First-principles data

Compound & Symmetry & System & observed & Theory & Remark & Result \\
\hline
GeSiC2 & Amm2 & - & - & PET-OMat-S (machine-learned potential) & doubtful: it includes the strain energy of another functional's geometry & formation energy 0.53 eV per atom \\
Nb2Pb4C3Ge3 & P3m1 & - & - & r2SCAN & - & density of states within about 0.4 eV of the Fermi level 0.403 states/eV per atom \\
silver sulfide (Ag2S) & Cmcm, No. 63 & ε_biax = -1% in the (001) plane & unstrained Ag2S (P21/c): band gap 1.03 eV & HSE06 & - & calculated smallest direct gap 2.231 eV \\
MgZn3O4 & P3m1 & -1.5% biaxial strain in the (10-10) plane & - & MACE-MPA-0+D3(BJ) (machine-learned potential) & - & energy relative to the unstrained cell 2.953 meV/atom; mean in-plane stress, positive in tension -2.581 GPa \\
Li8GeO6 & P6_3cm, No. 185 & uniaxial strain ε = -1% along [1-100] & - & HSE06@PBE & - & calculated smallest direct gap 5.405 eV \\
gallium aluminum phosphide (Ga4Al3P7) & R3m, No. 160 & ε_biax = +2% in the (0001) plane & - & GFN1-xTB (tight binding) & - & energy relative to the unstrained cell 7.982 meV/atom; mean in-plane stress, positive in tension 2.807 GPa \\
lithium ruthenium manganese oxide (Li4RuMnO6) & C2, No. 5 & - & - & PBE+U & - & largest spin moment on one atom 3.710 μB \\
RbTe2O6 & Fd-3m & on the lattice of CsTe2O6 & - & PBE & without LO-TO splitting & highest zone-center phonon frequency 524 cm⁻¹ \\